Calculated properties

- HfSiO4 (I41/amd), N on O's site next to interstitial H, charge 0, C1 symmetry, local vibrational mode: the highest of 3, mainly a stretch of N-H: RPBE at r2SCAN's lattice harm. freq. 3304 1/cm
- gas-phase ion-pair formation e⁻ + Ga(vinyl)3 → Ga(vinyl)2⁺ + C2H3⁻ + e⁻: PBE0-D3(BJ)//ωB97X-D3(BJ) (remark: not checked against measurements) thermochemical threshold Eth(0 K) 9.01 eV